First-principles data

H2S/TaC(100), clean surface, coverage 0.78 × 10¹⁴ cm⁻², molecular state; r2SCAN+rVV10; shortest adsorbate–surface S–Ta distance 2.70 Å; largest-magnitude change in S-H bond length on adsorption (signed) 0.008 Å
EtSH adsorbed on bare θ-TaN(0001), ending in Ta, coverage 1.12 per nm², intact; vdW-DF2 (remark: the surface is metastable, as it has a lower form; at best metastable, as a reacted form is lower in r2SCAN+rVV10); shortest adsorbate–surface S–Ta distance 2.54 Å